Calculated properties

Within LAK on r2SCAN geometries, heavily selenium-doped In<sub>2</sub>O<sub>3</sub> (Ia-3) with 6.25% indium-site substitution (1.9×10²¹ cm⁻³) (periodically repeated neutral dopants, site with 6 O neighbors and point symmetry 1, r2SCAN lattice constants of the pristine host, no SOC) (remark: not checked against measurements; another form is close in energy, and other methods may prefer it) is found to have a band velocity relative to the undoped band's (corrected for the array's band folding, at the Fermi surface) of 0.88, a spectral weight kept by the unfolded band (at the Fermi surface) of 83 %, a share of the band on Se (at the Fermi surface) of 3.5 % and a share of the band on the replaced atom before doping (at the Fermi surface) of 3.4 %. the F-43m phase of SiGe with Be-for-Si substitution at 6.25% of the Si positions (doping level 1.5×10²¹ cm⁻³) (periodically doped ordered alloy, neutral impurities, r2SCAN cell parameters from before doping, excluding SOC) was studied in HSE06 on r2SCAN geometries (remark: not checked against measurements), where its band velocity relative to the undoped band's (corrected for the array's band folding, at the Fermi surface) equals 1.01, its spectral weight kept by the unfolded band (at the Fermi surface) equals 81 %, its share of the band on Be (at the Fermi surface) equals 3.4 % and its share of the band on the replaced atom before doping (at the Fermi surface) equals 2.6 %. the F-43m phase of ZnTe with Sb-for-Te substitution at 6.25% of the Te positions (doping level 1.1×10²¹ cm⁻³) (periodic dopant array, charge state q = 0, cell fixed to the undoped r2SCAN+rVV10 lattice, no SOC) was studied in HSE06 on r2SCAN geometries (remark: not checked against measurements; the mass is rough, as the band is strongly mixed), where its band velocity relative to the undoped band's (corrected for the array's band folding, at the Fermi surface) equals 1.04. heavily doped InSb (F-43m) with 6.25% substitution of In by Sn ([Sn] = 9.0×10²⁰ cm⁻³) (periodic dopant array, charge state q = 0, cell fixed to the undoped r2SCAN+rVV10 lattice, no SOC) was studied in HSE06 on r2SCAN geometries (remark: not checked against measurements; the mass is rough, as the band is strongly mixed), where its band velocity relative to the undoped band's (corrected for the array's band folding, at the Fermi surface) equals 1.01. Within r2SCAN, Si-substituted cubic BN (F-43m) ([Si] = 1.3×10²¹ cm⁻³, 1.56% of B sites) (periodically doped with neutral impurities, r2SCAN cell parameters from before doping, excluding SOC) (remark: not checked against measurements) is found to have a band velocity relative to the undoped band's (corrected for the array's band folding, at the Fermi surface) of 0.99, a spectral weight kept by the unfolded band (at the Fermi surface) of 96 %, a share of the band on Si (at the Fermi surface) of 6.7 % and a share of the band on the replaced atom before doping (at the Fermi surface) of 0.9 %. Within r2SCAN, InGaZnO4 (R3m) with Br on 1.56% of the O sites (7.7×10²⁰ cm⁻³) (crystal with Ga and Zn in separate layers, periodic array of neutral dopants, site beside 1 Ga and 3 Zn, at the undoped r2SCAN lattice, no spin-orbit coupling) (remark: not checked against measurements) is found to have a band velocity relative to the undoped band's (corrected for the array's band folding, at the Fermi surface) of 1.02, a spectral weight kept by the unfolded band (at the Fermi surface) of 97 %, a share of the band on Br (at the Fermi surface) of 0.9 % and a share of the band on the replaced atom before doping (at the Fermi surface) of 0.7 %. 3C-SiC (space group F-43m) doped with 1.5×10²¹ cm⁻³ Ti occupying 3.12% of the Si sites (periodically doped with neutral impurities, r2SCAN cell parameters from before doping, excluding SOC) was studied in HSE06 on r2SCAN geometries (remark: not checked against measurements), where its band velocity relative to the undoped band's (corrected for the array's band folding, conduction band, at the level that one electron per dopant would reach) equals 0.91, its spectral weight kept by the unfolded band (conduction band, at the level that one electron per dopant would reach) equals 88 %, its share of the band on Ti (conduction band, at the level that one electron per dopant would reach) equals 14 % and its share of the band on the replaced atom before doping (conduction band, at the level that one electron per dopant would reach) equals 2.2 %. MgZnO<sub>2</sub> (Pmc2₁) with 12.5% Hf substitution for Zn (2.6×10²¹ cm⁻³) (periodically doped ordered alloy, neutral impurities, r2SCAN cell parameters from before doping, excluding SOC) was studied in HSE06 on r2SCAN geometries (remark: not checked against measurements; the host is distorted throughout the cell), where its band velocity relative to the undoped band's (corrected for the array's band folding, conduction band, at the level that one electron per dopant would reach) equals 0.71, its spectral weight kept by the unfolded band (conduction band, at the level that one electron per dopant would reach) equals 62 %, its share of the band on Hf (conduction band, at the level that one electron per dopant would reach) equals 3.6 % and its share of the band on the replaced atom before doping (conduction band, at the level that one electron per dopant would reach) equals 3.9 %. 2H-phase MoTe<sub>2</sub> (P63/mmc) with 2.08% Si-for-Te substitution (dopant concentration 5.4×10²⁰ cm⁻³) (layered bulk, neutral dopants in a periodic supercell, undoped r2SCAN+rVV10 lattice parameters, without SOC) was studied in TASK on r2SCAN+rVV10 geometries (remark: not checked against measurements), where its band velocity relative to the undoped band's (corrected for the array's band folding, valence band, at the level that one hole per dopant would reach) equals 0.72, its spectral weight kept by the unfolded band (valence band, at the level that one hole per dopant would reach) equals 76 %, its share of the band on Si (valence band, at the level that one hole per dopant would reach) equals 0.5 % and its share of the band on the replaced atom before doping (valence band, at the level that one hole per dopant would reach) equals 0.6 %. Within r2SCAN on r2SCAN+rVV10 geometries, 2H-WS2 (P63/mmc) with I on 2.08% of the S sites (7.7×10²⁰ cm⁻³) (bulk layered crystal, periodic array of neutral dopants, at the undoped r2SCAN+rVV10 lattice, no spin-orbit coupling) (remark: not checked against measurements; its carriers are neither clearly free nor bound) is found to have a band velocity relative to the undoped band's (corrected for the array's band folding, conduction band, at the level that one electron per dopant would reach) of 0.99, a spectral weight kept by the unfolded band (conduction band, at the level that one electron per dopant would reach) of 87 %, a share of the band on I (conduction band, at the level that one electron per dopant would reach) of 1.7 % and a share of the band on the replaced atom before doping (conduction band, at the level that one electron per dopant would reach) of 0.5 %. MgZnO2 (Pmc21) with Ge on 3.12% of the Zn sites (6.6×10²⁰ cm⁻³) (ordered alloy, periodic array of neutral dopants, at the undoped r2SCAN lattice, site symmetry m, no spin-orbit coupling) was studied in LAK on r2SCAN geometries (remark: not checked against measurements; another form is close in energy, and other methods may prefer it), where its band velocity relative to the undoped band's (corrected for the array's band folding, conduction band, at the level that one electron per dopant would reach) equals 0.94, its spectral weight kept by the unfolded band (conduction band, at the level that one electron per dopant would reach) equals 87 %, its share of the band on Ge (conduction band, at the level that one electron per dopant would reach) equals 2.2 % and its share of the band on the replaced atom before doping (conduction band, at the level that one electron per dopant would reach) equals 1.0 %. Te-substituted InN (P63mc, N-site dopant fraction 1.39%, dopant density 4.5×10²⁰ cm⁻³) (periodically doped with neutral impurities, r2SCAN cell parameters from before doping, excluding SOC) was studied in r2SCAN (remark: not checked against measurements), where its band velocity relative to the undoped band's (corrected for the array's band folding, at the Fermi surface) equals 1, its spectral weight kept by the unfolded band (at the Fermi surface) equals 97 %, its share of the band on Te (at the Fermi surface) equals 0.8 % and its share of the band on the replaced atom before doping (at the Fermi surface) equals 0.8 %. germanium-doped α-Ga<sub>2</sub>O<sub>3</sub> (R-3c), 6.25% Ga-site substitution, 2.6×10²¹ cm⁻³ (periodically doped with neutral impurities, r2SCAN cell parameters from before doping, excluding SOC) was studied in r2SCAN (remark: not checked against measurements), where its band velocity relative to the undoped band's (corrected for the array's band folding, at the Fermi surface) equals 0.99, its spectral weight kept by the unfolded band (at the Fermi surface) equals 84 %, its share of the band on Ge (at the Fermi surface) equals 14 % and its share of the band on the replaced atom before doping (at the Fermi surface) equals 3.2 %. HfS<sub>2</sub>, P-3m1 phase, with 5.56% of S replaced by N (1.7 × 10^21 cm^-3) (layered bulk, neutral dopants in a periodic supercell, undoped r2SCAN+rVV10 lattice parameters, without SOC) was studied in HSE06 on r2SCAN+rVV10 geometries (remark: not checked against measurements), where its band velocity relative to the undoped band's (corrected for the array's band folding, at the Fermi surface) equals 0.91, its spectral weight kept by the unfolded band (at the Fermi surface) equals 91 %, its share of the band on N (at the Fermi surface) equals 1.7 % and its share of the band on the replaced atom before doping (at the Fermi surface) equals 5.1 %. Within r2SCAN, N-site-doped GaN (P63mc, [Sn]/([Sn]+[N]) = 6.25%, N_Sn = 2.7×10²¹ cm⁻³) (periodically doped with neutral impurities, r2SCAN cell parameters from before doping, excluding SOC) (remark: not checked against measurements) is found to have a band velocity relative to the undoped band's (corrected for the array's band folding, valence band, at the level that one hole per dopant would reach) of 0.94, a spectral weight kept by the unfolded band (valence band, at the level that one hole per dopant would reach) of 53 %, a share of the band on Sn (valence band, at the level that one hole per dopant would reach) of 0.3 % and a share of the band on the replaced atom before doping (valence band, at the level that one hole per dopant would reach) of 4.8 %. Y-substituted cubic SrTiO<sub>3</sub> (Pm-3m) ([Y] = 1.0×10²¹ cm⁻³, 6.25% of Sr sites) (periodically doped with neutral impurities, r2SCAN cell parameters from before doping, excluding SOC) was studied in LAK on r2SCAN geometries (remark: not checked against measurements; forms that distort the whole host were lower), where its band velocity relative to the undoped band's (corrected for the array's band folding, at the Fermi surface) equals 0.98, its spectral weight kept by the unfolded band (at the Fermi surface) equals 99 %, its share of the band on Y (at the Fermi surface) equals 0.3 % and its share of the band on the replaced atom before doping (at the Fermi surface) equals 0.1 %. heavily doped SiGe (F-43m) with 1.56% substitution of Si by Pb ([Pb] = 3.7×10²⁰ cm⁻³) (periodically doped ordered alloy, neutral impurities, r2SCAN cell parameters from before doping, excluding SOC) was studied in HSE06 on r2SCAN geometries (remark: not checked against measurements), where its band velocity relative to the undoped band's (corrected for the array's band folding, conduction band, at the level that one electron per dopant would reach) equals 1, its spectral weight kept by the unfolded band (conduction band, at the level that one electron per dopant would reach) equals 98 %, its share of the band on Pb (conduction band, at the level that one electron per dopant would reach) equals 1.0 % and its share of the band on the replaced atom before doping (conduction band, at the level that one electron per dopant would reach) equals 0.7 %. MgZnO<sub>2</sub> (Pmc2₁) with 6.25% F substitution for O (2.6×10²¹ cm⁻³) (ordered alloy, periodic array of neutral dopants, site beside 2 Mg and 2 Zn, at the undoped r2SCAN lattice, site symmetry m, no spin-orbit coupling) was studied in HSE06 on r2SCAN geometries (remark: not checked against measurements; another form is close in energy, and other methods may prefer it), where its band velocity relative to the undoped band's (corrected for the array's band folding, at the Fermi surface) equals 1.04, its spectral weight kept by the unfolded band (at the Fermi surface) equals 95 %, its share of the band on F (at the Fermi surface) equals 2.7 % and its share of the band on the replaced atom before doping (at the Fermi surface) equals 3.6 %. InAs (F-43m) with B on 1.56% of the In sites (2.8×10²⁰ cm⁻³) (periodic array of neutral dopants, at the undoped r2SCAN+rVV10 lattice, no spin-orbit coupling) was studied in r2SCAN (remark: not checked against measurements), where its band velocity relative to the undoped band's (corrected for the array's band folding, conduction band, at the level that one electron per dopant would reach) equals 0.98, its spectral weight kept by the unfolded band (conduction band, at the level that one electron per dopant would reach) equals 90 %, its share of the band on B (conduction band, at the level that one electron per dopant would reach) equals 2.4 % and its share of the band on the replaced atom before doping (conduction band, at the level that one electron per dopant would reach) equals 1.0 %. Within r2SCAN, heavily doped CdTe (F-43m) with 6.25% substitution of Cd by Cu ([Cu] = 9.0×10²⁰ cm⁻³) (periodic dopant array, charge state q = 0, cell fixed to the undoped r2SCAN+rVV10 lattice, no SOC) (remark: not checked against measurements; the mass is rough, as the band is strongly mixed) is found to have a band velocity relative to the undoped band's (corrected for the array's band folding, at the Fermi surface) of 0.94. Within r2SCAN, MgZnO<sub>2</sub> (Pmc2₁) with 12.5% Al substitution for Mg (2.6×10²¹ cm⁻³) (periodically doped ordered alloy, neutral impurities, r2SCAN cell parameters from before doping, excluding SOC) (remark: not checked against measurements) is found to have a band velocity relative to the undoped band's (corrected for the array's band folding, at the Fermi surface) of 1, a spectral weight kept by the unfolded band (at the Fermi surface) of 98 %, a share of the band on Al (at the Fermi surface) of 1.6 % and a share of the band on the replaced atom before doping (at the Fermi surface) of 1.0 %. Y-doped β-Ga<sub>2</sub>O<sub>3</sub> (C2/m, 8.33% of Ga sites substituted, 3.2×10²¹ cm⁻³) (ordered array of neutral impurities, 6 nearest-neighbor O, pure host's r2SCAN lattice, spin-orbit coupling neglected) was studied in r2SCAN (remark: not checked against measurements), where its band velocity relative to the undoped band's (corrected for the array's band folding, conduction band, at the level that one electron per dopant would reach) equals 0.99, its spectral weight kept by the unfolded band (conduction band, at the level that one electron per dopant would reach) equals 87 %, its share of the band on Y (conduction band, at the level that one electron per dopant would reach) equals 2.1 % and its share of the band on the replaced atom before doping (conduction band, at the level that one electron per dopant would reach) equals 4.0 %. anatase-phase TiO<sub>2</sub> (space group I41/amd) with 1.56% of the O atoms replaced by F (9.1×10²⁰ cm⁻³) (periodically doped with neutral impurities, r2SCAN cell parameters from before doping, excluding SOC) was studied in LAK on r2SCAN geometries (remark: not checked against measurements), where its band velocity relative to the undoped band's (corrected for the array's band folding, at the Fermi surface) equals 0.98, its spectral weight kept by the unfolded band (at the Fermi surface) equals 98 %, its share of the band on F (at the Fermi surface) equals 0.0 % and its share of the band on the replaced atom before doping (at the Fermi surface) equals 0.0 %. InP (F-43m) with Ca on 3.12% of the In sites (6.1×10²⁰ cm⁻³) (periodic array of neutral dopants, at the undoped r2SCAN+rVV10 lattice, no spin-orbit coupling) was studied in HSE06 on r2SCAN geometries (remark: not checked against measurements), where its band velocity relative to the undoped band's (corrected for the array's band folding, at the Fermi surface) equals 0.86, its spectral weight kept by the unfolded band (at the Fermi surface) equals 90 %, its share of the band on Ca (at the Fermi surface) equals 1.9 % and its share of the band on the replaced atom before doping (at the Fermi surface) equals 0.8 %.